Computed values

## Al/Ru-terminated RuAl(110) with adsorbed CH<sub>3</sub>N(CH)CH<sub>2</sub>
rev-vdW-DF2 results
d<sub>min</sub>(C–Ru), adsorbate C to surface Ru: 1.98 Å
r<sub>max</sub>(C–N), adsorbate-internal bonds: 1.47 Å

## CH<sub>2</sub>OH adsorbed on CO-precovered Ru(10-15) with 8.9 CO per nm², 1.35 nm² cell
rev-vdW-DF2 results
remark: the search may have missed a lower arrangement of the layer
d<sub>min</sub>(C–Ru), adsorbate C to surface Ru: 2.14 Å
d<sub>min</sub>(O–Ru), adsorbate O to surface Ru: 2.19 Å
d_C–H of the adsorbed species: 1.10 Å
d_C–O of the adsorbed species: 1.46 Å
d_O–H of the adsorbed species: 0.98 Å